First-principles data

Task: estimate the r²SCAN result for CrB-type scandium monosilicide (under uniaxial strain of -1% in the [010] direction).
Answer: longest Sc bond length in the first coordination shell 2.938 angstrom and avg. transverse strain ε_T 0.144 %

Q: What does r²SCAN give for ordered Sc0.75Al0.25N (Cmmm, #65) (biaxially strained by -1% in the (001) plane)?
A: The longest Sc bond length in the first coordination shell is 2.253 angstrom and the (001) out-of-plane strain is 0.481 %.

Task: estimate the r²SCAN result for Y2ZrScP2 (Immm) (-1.6% biaxial strain in the (001) plane).
Answer: longest Sc bond length in the first coordination shell 2.831 angstrom and (001) out-of-plane strain 0.965 %

Task: estimate the r²SCAN result for wolframite-type ScNbO4 (P2/c) (+1% biaxial strain in the (001) plane).
Answer: longest Sc bond length in the first coordination shell 2.219 angstrom and (001) out-of-plane strain -0.845 %

Q: What does r²SCAN+D3(BJ) give for ScSbSe3 (P21/m, #11) (under uniaxial strain of +1% in the [100] direction)?
A: The longest Sc bond length in the first coordination shell is 2.822 angstrom and the avg. transverse strain ε_T is -0.288 %.

Q: What does HSE06 give for ScTaO4 (C2/c) (-1.2% biaxial strain in the (001) plane)?
A: The longest Sc bond length in the first coordination shell is 2.400 angstrom and the (001) out-of-plane strain is 1.095 %.

Task: estimate the r²SCAN result for YSc2InN4 (Cmmm, #65).
Answer: longest Sc bond length in the first coordination shell 2.345 angstrom

Q: What does r²SCAN give for Sc5Nb2O12 (C2/m) (-1% biaxial strain in the (100) plane)?
A: The longest Sc bond length in the first coordination shell is 2.394 angstrom and the (100) out-of-plane strain is 0.933 %.